Sc incorporated on the Al sublattice paired with Zr incorporated on the Al sublattice (Sc_{Al}–Zr_{Al}) in wurtzite aluminium nitride in P63mc, no. 186 (charge 0, spin 1/2, about C1 symmetry, nucleus: N with 3 Al at 1.86 to 1.89 Å and 1 Zr at 2.12 Å, 2.12 Å from the atom with the most spin) was studied in r2SCAN on HSE06 geometries, where its C_Q(¹⁴N) equals -0.94 MHz and its Voronoi spin population of the atom equals 0.038 electrons.